DFT results

compound  theory  remark  activation barrier from the adsorbed reactant [eV]  energy of the transition state relative to the gas-phase reactant [eV]
the reaction HF* → F* + H* on Al-terminated γ-TiAl(110)  r²SCAN+rVV10//rev-vdW-DF2  the same calculation in rev-vdW-DF2 missed its lab check; the slab's lower magnetic state isn't used  0.19  -0.09